Calculated properties

| compound | case | method | remark | result |
|---|---|---|---|---|
| O-covered Ir(111) (0.25 ML, fcc sites, 2×2) | C atom (in CO; bonded to O, and to Ir of the surface) of reacted COS (split into CO (on Ir) and S (on Ir)), coverage 0.98 per nm² | PBEsol ΔSCF on r2SCAN+rVV10 geometries | its lab check passed, but had no case like this; other products may be lower | core-level C 1s binding energy (from the Fermi level, calibrated to one measured line) 286.12 eV |
| clean NiSi(010) slab (Miller indices referred to the Pnma cell with b shortest) | C atom (in C5H5; bonded to H and 2 C, and to Si of the surface) of reacted MgCp2 (split into C5H5Mg (on Ni) and C5H5 (on Ni and Si)), coverage 0.89 per nm² | r2SCAN ΔSCF on r2SCAN+rVV10 geometries | its lab check passed, but had no case like this; the thin slab distorts; the surface is metastable, as it has a lower form; other products may be lower | core-level C 1s binding energy (from the Fermi level, calibrated to one measured line) 284.33 eV |
| Mo(110), with half a layer of O in threefold hollows (2×1) | C atom (bonded to 2 O, and to 2 Mo of the surface) of intact adsorbed CO2, coverage 0.89 per nm² | PBEsol ΔSCF on r2SCAN+rVV10 geometries | - | core-level C 1s binding energy (from the Fermi level, calibrated to one measured line) 286.19 eV |
| clean a-InGaZnO4 slab | C atom (bonded to F and 2 C, and to Zn of the surface) of intact adsorbed hexafluorobutadiene, coverage 0.86 per nm² | HSE06 ΔSCF on r2SCAN+rVV10 geometries | its lab check passed, but had no case like this; one small patch, and a learned potential made the glass; a bond of the surface opens | core-level C 1s binding energy (from the vacuum level of the adsorbate-free surface, calibrated to one measured line) 292.23 eV |